DFT results

Pnma SrHfO3(010) on a Pm-3m PbTiO3(100) substrate by r2SCAN+rVV10 with HSE06 band edges → valence band step from PbTiO3 to SrHfO3 -1.03 eV, conduction band step from PbTiO3 to SrHfO3 2.01 eV
Ca(BF4)2 (space group P4/nnc) by r2SCAN → bulk modulus B_0 25 GPa
P6_422 TaSi2(10-10) grown on F-43m TbNiSb(100) by r2SCAN+rVV10 → shortest interatomic distance across the interface 2.20 Å, interface dipole potential 0.208 eV
ThCr2Si2-type LaCo2Si2 (space group I4/mmm) by r2SCAN → formation energy from the elements -0.7 eV per atom
Pm-3m BaSnO3(110) contacted by I4/mmm ZrAl3(001), fit 2 by r2SCAN+rVV10 with HSE06 band edges (remark: this method failed a lab check: a barrier's change between two metals on one substrate) → electron barrier height -0.238 eV, hole barrier height 2.82 eV
Sc3MgO (space group P3m1) by r2SCAN → atomic volume 19 Å³ per atom
Rh(001)/SrO-terminated SrTiO3(001) interface by r2SCAN+rVV10 with HSE06 band edges → electron barrier height 0.948 eV
amorphous Si0.8Sr0.2O1.8 on GaN by dielectric-dependent PBE0 (remark: a learned potential made the glass) → calculated gate dielectric bandgap 8.19 eV
P-3m1 PtTe2(0001) grown on Pnma IrGe(101) by r2SCAN+rVV10 → work per unit area to separate the interface into two free surfaces 1.32 J/m^2, shortest interatomic distance across the interface 2.67 Å, CPD -0.493 eV
Fm-3m MgSe(100) on Pca21 Bi2MoO6(100) by r2SCAN+rVV10 with HSE06 band edges → valence band step from Bi2MoO6 to MgSe 1.91 eV, conduction band step from Bi2MoO6 to MgSe 1.40 eV
HoCoNi2Be2 (space group Cmmm), (221) facet by r2SCAN → surface energy 2.2 J/m^2
I4/mmm PbF4(001) contacted by P2_1/c Co2Al9(001) by r2SCAN+rVV10 with HSE06 band edges (remark: this method failed a lab check: a barrier's change between two metals on one substrate) → electron barrier height 0.0641 eV, hole barrier height 3.69 eV